{"formula": "Si on C's site near the interface of SiO2 on 4H-SiC(11-20)", "case": "2.0 Å into the 4H-SiC from interface 1, at a site bonded to 4 Si", "xc": "HISS", "remark": "one site in one model; includes a wider rearrangement of the stack; the same calculation in HSE06 missed its lab check", "transition level above valence band of 4H-SiC (+2/+1) [eV]": 0.95, "transition level above valence band of 4H-SiC (+1/0) [eV]": 1.03, "transition level above valence band of 4H-SiC (0/-1) [eV]": 3.64}